Simulation summary

TaNbBi2O10 [Amm2] by HISS => mean electron effective mass 0.86 m_e